Crystal, Symmetry, System, Functional, Remark, Result
β-gallium(III) oxide, -, "complex formed by gallium-site beryllium and a vacancy on the gallium sublattice, charge -1, spin 1/2, on the Ga site with 4 O at a mean 1.84 Å and the Ga site with 6 O at a mean 2.00 Å, about C1 symmetry, nucleus: O with 1 O at 1.30 Å and 1 Ga at 1.97 Å, 1.3 Å from the atom with the most spin", DD-PBE0 on HSE06 geometries, this charge is never the stable one; the ground state is unsure, isotropic ¹⁷O hyperfine coupling a -45.4 MHz; axial ¹⁷O hyperfine coupling b (A∥ = a + 2b) -78.8 MHz; quadrupole coupling eQVzz/h of ¹⁷O -13.6 MHz; net spin on the atom (in its Voronoi cell) 0.443 electrons
the gas-phase ligand exchange Ir(acac)(cod) + BCl3 → Ir(cod)Cl + BCl2OC(CH3)(CHC(CH3)(O)), -, "acac: acetylacetonate, cod: 1,5-cyclooctadiene", ωB97M-V//ωB97X-D3(BJ), -, Eckart tunneling factor at the highest transition state (100 °C) 1; Eckart tunneling factor at the highest transition state (200 °C) 1; Eckart tunneling factor at the highest transition state (300 °C) 1; Eckart tunneling factor at the highest transition state (400 °C) 1
4H-SiC, P63mc, "P on Si's site next to interstitial N, 4H polytype, charge +1, C1 symmetry, local vibrational mode: the highest of 4, mainly a stretch of C-N", r²SCAN, -, share of the mode's kinetic energy (on a C 1.36 Å from the defect's N) 0.53; share of the mode's kinetic energy (on the defect's N) 0.47; angle of the motion from the c axis (for the defect's N) 55 degrees
amorphous Ga-Zn-O with Ga:Zn = 5:1, -, "O atom (bonded to 3 Ga at 1.80 to 1.91 Å), sample 7, generated by quenching, no defect introduced", HSE06 on r2SCAN geometries, such values missed their lab check; a learned potential made the glass, quadrupole coupling C_Q of ¹⁷O 4.97 MHz
"initially bare α-quartz SiO2(0001), closed by siloxane bridges, after replacing 3.5 O per nm² by S", -, 1.44 nm² surface cell, r2SCAN+rVV10, -, mean Bader charge before the modification (surface Si bonded to 1 S of the added atoms) 3.35 e; mean Bader charge after the modification (surface Si bonded to 1 S of the added atoms) 3.23 e; mean length of the intact back bonds to O before the modification (surface Si bonded to 1 S of the added atoms) 1.611 Å; mean length of the intact back bonds to O after the modification (surface Si bonded to 1 S of the added atoms) 1.621 Å
a-SnO2, -, "reaction Sn-O + HCl → Sn-Cl + H-O of one molecule with one Sn-O bond, one bond selected for low ETS, r = 2.05 Å, CN(attacked Sn) = 5 O, CN(leaving O) = 3 Sn, θ(Sn–O–Sn) = 106° and 126° relative to the bond", PBE0-D3(BJ) on r2SCAN+rVV10 geometries, the same calculation in r2SCAN+rVV10 missed its lab check on reaction energies; a learned potential made the glass; other bonds change too; the search is unsure in glasses with a metal; the molecule falls apart with no barrier; the attacked bond doesn't fully break, "reaction energy (from the free gas and the empty glass, negative if favourable) 0.10 eV"
m-hafnia, -, "complex formed by oxygen-site carbon and hafnium-site yttrium, charge 0, spin 1/2, on the O site with 3 Hf at a mean 2.08 Å, about C1 symmetry, nucleus: C with 1 O at 1.47 Å, 2 Hf at 2.14 to 2.23 Å and 1 Y at 2.83 Å, part of the defect and with the most spin", r2SCAN on HSE06 geometries, -, net spin on the atom (in its Voronoi cell) 0.717 electrons
reaction AlCpI2* → AlI2* + (Cp)* on Al-terminated D023-ZrAl3(110), -, -, rev-vdW-DF2, this method missed its lab check, activation barrier from the adsorbed reactant 0.39 eV; energy of the transition state relative to the gas-phase reactant -2.09 eV
WF6 on silicon-terminated tetragonal WSi2(112) with a pre-existing CH3 coverage of 4.8 per nm², -, surface cell area 1.24 nm², RPBE//rev-vdW-DF2, the same calculation in rev-vdW-DF2 missed its lab check on clean surfaces, adsorption energy (negative if bound) -0.01 eV
monoclinic zirconium dioxide, "P2_1/c, No. 14", "complex formed by oxygen-site chlorine and zirconium-site niobium, charge -1, spin 1/2, on the O site with 3 Zr at a mean 2.09 Å, about C1 symmetry, nucleus: O with 3 Zr at 2.12 to 2.18 Å and 1 Nb at 2.20 Å, 2.2 Å from the atom with the most spin", DD-PBE0 on HSE06 geometries, -, isotropic ¹⁷O hyperfine coupling a -0.92 MHz; axial ¹⁷O hyperfine coupling b (A∥ = a + 2b) -4.85 MHz; quadrupole coupling eQVzz/h of ¹⁷O -0.56 MHz; net spin on the atom (in its Voronoi cell) 0.043 electrons
a-In-Si-O (In:Si = 5:1) containing an H_i defect, -, "model 2 (155 atoms/cell), Fermi level at EC, reservoir ½H2", HSE06 (relaxed in HSE06), a learned potential made the glass; not checked against measurements, "formation energy at the most stable site (charge +1) -1.44 eV; formation energy at the most stable site (charge -1, counting only the hydride at -1) 0.42 eV"
amorphous Ga-Zn-O with Ga:Zn = 1:2, -, "O atom (bonded to 1 Ga and 2 Zn; 2.35 Å from the defect) at interstitial H (charge +1; as a hydroxyl; nearest metals Ga at 2.5 Å, Zn at 2.6 Å, Zn at 2.7 Å, Ga at 2.8 Å and Zn at 3.0 Å)", r²SCAN, "not checked against measurements; a learned potential made the glass; includes a lasting rearrangement of the glass; without the cell's charged background, about 0.2 eV higher per unit of positive charge; with the core hole its sign may differ", initial-state O 1s binding-energy shift (relative to its element's mean in the defect-free film) -0.22 eV; initial-state O 1s binding-energy shift (relative to the same atom without the defect) 0.10 eV
Si-Si bond oxidation by H2O2 in water (silicon cluster model SiF3-SiH(SiH3)2), -, "stepwise oxidation mechanism, 3 additional explicit waters, etchant concentration 1 mol/L", r2SCAN-D4/SMD//B3LYP-D4, this method missed its lab check, "Gibbs energy of the reactant complex relative to the separated reactants (25 °C) 27.5 kJ/mol; Gibbs energy of the first transition state relative to the separated reactants (Si-O forms and H transfer, 25 °C) 24.3 kJ/mol; Gibbs energy of the intermediate relative to the separated reactants (adduct, 25 °C) 15.4 kJ/mol; Gibbs energy of the second transition state relative to the separated reactants (Si-O forms, Si-Si breaks, O-O breaks and H transfer, 25 °C) 10.5 kJ/mol; Gibbs energy of the product complex relative to the separated reactants (25 °C) -503.4 kJ/mol"
"Si(110), with one H on each top Si atom", -, "etch step (*Si)(*SiH)2Si• + XeF2(g) → (*Si)(*SiH)2SiF + XeF(g) (the dangling bond taking F from XeF2), 1.25 nm² cell", RPBE//r2SCAN+rVV10, r2SCAN+rVV10 missed its lab check on barriers; a barrierless path may exist; semilocal DFT tends to lower or remove radicals' barriers, activation barrier (from the adsorbed state) 0.10 eV; transition-state energy (relative to the separated reactants) 0.23 eV
the aqueous cleavage of the Si-O bond of Si(OH)3-OSi(NH2)3 (a cluster model of silicon oxynitride) by H3PO4, -, "3 further explicit waters, etchant at 1 mol/L, associative path", B3LYP-D4/C-PCM, this method missed its lab check, Gibbs energy rise at 25 °C (between the two points that set ωB97M-V's barrier) 75.4 kJ/mol
gaseous Si(OCH3)2(CH2CH2CH3)(NHSiH2NHSiH2OCH3), -, -, ωB97X-D3(BJ), -, dipole moment 1.29 D
cubic SrTiO3 (Pm-3m) doped with La on 12.5% of the Sr sites (2.1×10²¹ cm⁻³), -, "periodically repeated neutral dopants, lattice constants fixed at the undoped r2SCAN values, no SOC", HSE06 on r2SCAN geometries, this method missed its lab check; forms that distort the whole host were lower, calculated change in the band gap (undoped host with as many electrons in jellium) 0.125 eV; optical effective mass (undoped host with as many electrons in jellium) 0.715 m_e; unscreened plasma energy (undoped host with as many electrons in jellium) 2.01 eV
"Si-N bond breaking by H2O (aqueous, Si3N4 cluster model Si(NH2)2(OH)-NHSiH3)", -, "A-type (associative) path, +1 explicit H2O, neat water", ωB97M-V/SMD//B3LYP-D4, this method missed its lab check, electronic energy of the third intermediate relative to the separated reactants (adduct) -25.6 kJ/mol; electronic energy of the fourth transition state relative to the separated reactants (Si-N breaks) -20.7 kJ/mol; electronic energy of the product complex relative to the separated reactants -91.7 kJ/mol
zincblende gallium(III) arsenide, "F-43m, No. 216", "complex formed by a gallium-on-arsenic antisite defect and a lithium interstitial defect, energetically preferred configuration in each charge state", r²SCAN, the spin is unsure, "relaxation volume (charge +1, Fermi level at the valence band top) 12.6 Å³; relaxation volume (charge +1, Fermi level at the conduction band bottom) 30.3 Å³; slope of the formation energy with tensile biaxial strain in the (001) plane (charge +1, Fermi level at the valence band top, minimum over orientations) -102 meV/%; slope of the formation energy with tensile biaxial strain in the (001) plane (charge +1, Fermi level at the valence band top, maximum over orientations) -46 meV/%; slope of the formation energy with tensile strain under uniaxial stress along [110] (charge +1, Fermi level at the valence band top, minimum over orientations) -68 meV/%; slope of the formation energy with tensile strain under uniaxial stress along [110] (charge +1, Fermi level at the valence band top, maximum over orientations) 21 meV/%"
amorphous InGaZnO4 with a low mass density of 4.75 g cm⁻³, -, "O atom (bonded to 1 In, 1 Ga and 1 Zn; 2.97 Å from the defect) at an O vacancy (charge +2; the missing O was bonded to 1 In, 1 Ga and 2 Zn; nearest metals Zn at 1.9 Å, Ga at 2.2 Å, In at 2.6 Å, Zn at 2.7 Å and Zn at 3.0 Å)", HSE06 on r2SCAN geometries, such values missed their lab check; a learned potential made the glass; includes a lasting rearrangement of the glass, quadrupole coupling C_Q of ¹⁷O 5.29 MHz
the reaction Al(hfac)Cl* → AlCl* + hfac* on Al/Cu-terminated θ-CuAl2(101), -, hfac: hexafluoroacetylacetonate, RPBE//rev-vdW-DF2, this method puts whole depositions too far uphill; the surface itself rearranges, reaction energy (each species adsorbed separately) 1.03 eV
Pd cluster with 6 atoms on Pt(111), -, "lowest-energy geometry found, no chemical reaction with the support", r2SCAN+rVV10, this method missed its lab check; the program warned about an electronic state, binding energy per atom against isolated adatoms (positive if bound) 0.27 eV; energy to detach one atom as an isolated adatom 0.43 eV; binding energy per atom against free atoms (positive if bound) 4.04 eV; energy to split into adsorbed clusters of 4 and 2 atoms 0.68 eV; energy to split into adsorbed clusters of 3 and 3 atoms 0.68 eV
wurtzite aluminum nitride, "P6_3mc, No. 186", "complex formed by aluminum-site magnesium and aluminum-site zirconium, charge +1, spin 1/2, about Cs symmetry, nucleus: Al with 4 N at 1.87 to 1.91 Å, 1.91 Å from the atom with the most spin, mean of 2 alike", HSE06, the isotropic part lacks core polarization, principal ²⁷Al hyperfine value (smallest in size) -24.5 MHz; principal ²⁷Al hyperfine value (middle in size) -27.1 MHz; principal ²⁷Al hyperfine value (largest in size) -28.2 MHz
rock salt AlN with Be on 4.17% of the cation sites and Zr on 4.17% of the cation sites, -, "stress-free, one quasi-random Al44Be2Zr2N48 cell", LDA, not checked against measurements, lattice constant a 4.042 Å
splitting of surface-bound Si2H6 into surface-bound SiH3SiH2 and H on the Ni/Si-terminated (111) face of NiSi already carrying 1.7 CH2CHCH2 adsorbates per square nanometer, -, surface cell area 1.16 nm², harmonic transition-state theory on rev-vdW-DF2, this method missed its lab check on clean surfaces' barriers; an adsorbed state may be short-lived; it may split as it lands, log10 of the forward rate constant in s⁻¹ (200 °C) 11.3; log10 of the forward rate constant in s⁻¹ (300 °C) 11.3; log10 of the forward rate constant in s⁻¹ (400 °C) 11.3
Mo, Im-3m, "Mg-O pair (Mg on Mo's site and interstitial O), 108-site supercell, 2.20 Å apart, sharing 4 host neighbours, O beside 5 Mo", r²SCAN, -, change in the relaxation volume on pairing -0.2 Å³; largest displacement of a host atom 0.37 Å; Bader charge of Mg 1.53 e; shortest Mg-Mo distance 2.80 Å; displacement of Mg off the lattice site 0.04 Å; Bader charge of O -1.32 e
wurtzite beryllia, -, beryllium-site bismuth, r²SCAN, -, "distance from the Bi atom to its nearest neighbour, O (charge -3) 2.14 Å; displacement of the Bi atom from the lattice site (charge -3) 0.31 Å; distance from the Bi atom to its nearest neighbour, O (charge -4) 2.35 Å; displacement of the Bi atom from the lattice site (charge -4) 0.17 Å; distance from the Bi atom to its nearest neighbour, O (charge -5) 2.51 Å; displacement of the Bi atom from the lattice site (charge -5) 0.04 Å"
antimony(III) telluride (Sb2Te3), -, "Sb primary knock-on atom (PKA), tetradymite structure, recoiling atom with 6 Te bonds, 140-atom supercell, 0 K, at the r2SCAN+rVV10 lattice, PKA moving along [-1 0.39 0.61 0.14], 19° from the nearest bond, trajectory line 1.0 Å from the Te atom 2.8 Å ahead", r2SCAN molecular dynamics, "not checked against measurements; the damage lies in a narrow window, as a stronger kick left none", "threshold displacement energy (for any lasting damage) 19.7 eV; threshold displacement energy (for a Frenkel pair, not necessarily of the struck atom) 26.0 eV"
the aqueous cleavage of the Si-N bond of Si(NHSiH3)2(NH2)-NH2 (a cluster model of silicon nitride) by H2F3⁻, -, "3 further explicit waters, etchant at 1 mol/L, associative path", ωB97M-V/C-PCM//B3LYP-D4, "this method missed its lab check; another path, with a much lower barrier, may be taken instead; a deeper minimum may come first, from which it would be higher; ωB97M-V's Si-N barriers are far below those from measured etch rates", "Gibbs energy barrier at 25 °C (largest rise from the reactants or any minimum reached first) 32.6 kJ/mol; log10 of the Eyring rate per bond in s⁻¹ (25 °C, 1 mol/L of etchant) 7.1"
aqueous cleavage of the Si-O bond of Si(OSi(OH)3)F2-OSi(OH)3 (a cluster model of SiO2) by acid hydrolysis with H3O⁺, -, "3 added explicit waters, c(etchant) = 1 mol/L, along the associative path", ωB97M-V/SMD//B3LYP-D4, "this method missed its lab check; probably too high, as the hydronium must stay beside the bond", gas-phase electronic part of the Gibbs energy barrier at 25 °C -18.8 kJ/mol; continuum solvation part of the Gibbs energy barrier at 25 °C 33.7 kJ/mol; zero-point part of the Gibbs energy barrier at 25 °C 4.0 kJ/mol; thermal enthalpy part of the Gibbs energy barrier at 25 °C -3.3 kJ/mol; entropic (-TΔS) part of the Gibbs energy barrier at 25 °C 62.4 kJ/mol
elemental silver (Ag), "Fm-3m, No. 225", hafnium at a substitutional site, r²SCAN, not checked against measurements, solution energy (against bulk Hf) 0.61 eV
zincblende Si0.5Ge0.5, -, "silicon-site silver, an ordered alloy, charge -1, spin 1, about C3v symmetry, nucleus: Ge with 4 Si at 2.40 to 2.41 Å, 6.05 Å from the atom with the most spin, mean of 6 alike", HSE06, the ground state is unsure; the isotropic part lacks core polarization, isotropic ⁷³Ge hyperfine coupling a -5.40 MHz; axial ⁷³Ge hyperfine coupling b (A∥ = a + 2b) -0.98 MHz